{"compound": "H-decorated V_O near the interface between SiO2 and GaN(1-100)", "system": "0.7 Å from interface 1 on the amorphous SiO2 side", "method": "r²SCAN", "remark": "one site in one model; one charge is only metastable; the passivant doesn't stay bonded at the defect; the same calculation in HSE06 missed its lab check", "thermodynamic charge transition level ε(+3/+1) referenced to the GaN valence band maximum [eV]": -0.09}